Simulation summary

Calculations on Co2PAs [Pmc21, orthorhombic] (-3.6% isotropic strain within the (001) plane) with PET-MAD-S 1.6 (machine-learned potential) yield an average volume per atom of 12 Å³/atom.
Calculations on C [Fd-3m, cubic] (-2% isotropic strain within the (001) plane) with GFN1-xTB (tight binding) (remark: without LO-TO splitting) yield a highest-frequency Γ mode without LO–TO splitting of 1361 cm⁻¹. In experiments on unstrained C (diamond, Fd-3m), the highest zone-centre phonon is 1332 cm⁻¹ (single crystal, Raman).
With MACE-MPA-0 (machine-learned potential), we obtain for LaY3Si6N8O6 [Cm, monoclinic] (remark: without LO-TO splitting) a highest-frequency Γ mode without LO–TO splitting of 1048 cm⁻¹.
With DFT (LDA), we obtain for MgPt3N3F3 [Pm, monoclinic] a DOS near E_F (about ±0.2 eV) of 0.313 states/eV per atom.